Task: estimate the transition-state theory on ωB97M-V//r2SCAN+rVV10 result for the reaction [C4H10O3P]* + Ru(dmbd)(CO)3 → [C4H10O3P]Ru(dmbd)(CO)2* + CO (Ru(dmbd)(CO)3 = tricarbonyl(2,3-dimethylbutadiene)ruthenium) at a full inhibitor layer of butylphosphonic acid (bound by BuPO3H2 + OH* → PC4H10O3* + H2O; 3.4 per nm²), less one molecule per cell, on amorphous SiO2 with 4.1 OH per nm² (1.45 nm² cell, gas at 10 Pa) (remark: not checked against measurements; a higher saddle may lie on the way; an unconfirmed saddle; one patch of a glass that a learned potential made; the reference layer relaxed to a lower form; the slab has a lower form; with estimated vibrations).
Answer: Arrhenius activation energy for reaction from the adsorbed state (250 °C) 1.66 eV, log k (base 10, k in s⁻¹) for the surface reaction from the adsorbed state at 250 °C -2.3, common logarithm of the rate coefficient for the reverse process (per second) at 250 °C 8.8 and log10 of the reactive sticking probability at 250 °C -12.9

Q: What does transition-state theory on rev-vdW-DF2//r2SCAN+rVV10 give for the reaction [C5H7O2]* + TiCl4 → Cl* + [C5H7O2]TiCl3 at a full inhibitor layer of acetylacetone (enol) (bound by Hacac + NH2* → C5H7O2* + NH3; 3.4 per nm²) on amorphous Si3N4 with surface densities of 4.3 NH2 and 4.3 NH per nm² (surface cell area 1.16 nm², p = 10 Pa) (remark: not checked against measurements; a higher saddle may lie on the way; its edge-sharing tetrahedra may be unusually reactive; one patch of a glass that a learned potential made; the slab has a lower form; with estimated vibrations)?
A: The Arrhenius activation energy for reaction from the adsorbed state (250 °C) is 3.46 eV, the log k (base 10, k in s⁻¹) for the surface reaction from the adsorbed state at 250 °C is -20.3, the common logarithm of the rate coefficient for the reverse process (per second) at 250 °C is -22.6 and the log10 of the reactive sticking probability at 250 °C is -29.6.